When ZrSiC2 (space group P-4m2, No. 115) is calculated with SevenNet-0 (machine-learned potential) (remark: doubtful: it relaxed to a cell whose proportions differ from the given one's by over 8%), the frequency of the lowest Γ-point optical mode (negative values denote imaginary frequencies) is 240.4 1/cm. When CsCl-type cesium hydride (+0.75% shear strain between [110] and [001]) is calculated with revPBE (remark: doubtful), the effective mass of electrons is 0.40 m0.